First-principles data

1. C$_4$H$_5$N$_3$O$_2$ (P1, No. 1), uniaxial [010] strain of -1%: HSE06+D3 longest distance from C to its first shell of neighbours 1.411 Å, mean transverse strain 0.149 %
2. CI$_3$F (Pnma, No. 62), at 6 GPa: r2SCAN+D3(BJ) longest distance from C to its first shell of neighbours 1.359 Å, change in volume -23.01 %
3. C$_{23}$H$_{11}$F$_5$O$_2$S$_2$ (P$\bar{1}$, No. 2), at 0.5 GPa: rVV10 longest distance from C to its first shell of neighbours 1.531 Å, change in volume -3.048 %
4. C$_3$H$_5$AuClN (P2$_1$/m, No. 11), at 4 GPa: HSE06+D3 longest distance from C to its first shell of neighbours 1.151 Å, change in volume -20.06 %
5. C$_8$H$_{26}$Al$_2$N$_4$ (P$\bar{1}$, No. 2): HSE06+D3 longest distance from C to its first shell of neighbours 1.102 Å
6. C$_8$H$_8$Br$_4$ (P2$_1$/c, No. 14), at 2 GPa: r2SCAN+D3(BJ) longest distance from C to its first shell of neighbours 1.495 Å, change in volume -10.67 %
7. C$_4$Se$_6$ (P2$_1$/c, No. 14), at 2 GPa: rVV10 longest distance from C to its first shell of neighbours 1.900 Å, change in volume -8.706 %
8. C32H30O8S2 (P-1): rVV10 longest distance from C to its first shell of neighbours 1.499 Å
9. C$_{10}$H$_{10}$Cl$_4$N$_2$Pt (C2/m, No. 12), at 6 GPa: r2SCAN+D3(BJ) longest distance from C to its first shell of neighbours 1.455 Å, change in volume -16.08 %
10. C$_{14}$H$_{12}$N$_2$S$_4$ (P$\bar{1}$, No. 2), at 8 GPa: rVV10 longest distance from C to its first shell of neighbours 1.461 Å, change in volume -20.27 %
11. C5H8F4N2O (C2/c), at 1.5 GPa: r2SCAN+D3(BJ) longest distance from C to its first shell of neighbours 1.540 Å, change in volume -7.881 %
12. alpha-magnesium sesquicarbide, at 6 GPa: HSE06 longest distance from C to its first shell of neighbours 1.314 Å, change in volume -5.492 %
13. Al4CO4 (Cmc21), -1% uniaxial strain along [100]: HSE06 longest distance from C to its first shell of neighbours 1.951 Å, mean transverse strain 0.351 %
14. CSi$_4$ (Imm2, No. 44), +1.5% biaxial strain parallel to (001): r2SCAN longest distance from C to its first shell of neighbours 2.046 Å, strain normal to the (001) plane -1.064 %
15. LaYFe2CSi2 (Cm), +1.2% uniaxial strain along [010]: r2SCAN longest distance from C to its first shell of neighbours 1.783 Å, mean transverse strain -0.440 %
16. C6FI2N3O6 (C2): HSE06+D3 longest distance from C to its first shell of neighbours 1.476 Å
17. C$_8$H$_7$BrO$_2$ (P$\bar{1}$, No. 2), at 6 GPa: r2SCAN+D3(BJ) longest distance from C to its first shell of neighbours 1.455 Å, change in volume -20.34 %
18. trifluoroiodomethane (Cmc2$_1$, No. 36): HSE06+D3 longest distance from C to its first shell of neighbours 1.335 Å
19. C$_4$HClN$_2$S$_2$ (P2$_1$/c, No. 14), at 0.5 GPa: r2SCAN+D3(BJ) longest distance from C to its first shell of neighbours 1.446 Å, change in volume -4.427 %
20. C$_4$H$_4$I$_2$ZnN$_2$ (Imma, No. 74), at 3 GPa: rVV10 longest distance from C to its first shell of neighbours 1.086 Å, change in volume -10.59 %
21. C18H14O2Se2 (P-1), -0.75% biaxial strain in the (010) plane: r2SCAN+D3(BJ) longest distance from C to its first shell of neighbours 1.417 Å, strain normal to the (010) plane 0.436 %
22. dichromium carbide (Fddd, No. 70): r2SCAN longest distance from C to its first shell of neighbours 2.177 Å
23. carbon dioxide (Pbcn, No. 60), at 1 GPa: HSE06+D3 longest distance from C to its first shell of neighbours 1.161 Å, change in volume -9.150 %
24. PtTbC$_2$ (Amm2, No. 38): PBEsol longest distance from C to its first shell of neighbours 1.373 Å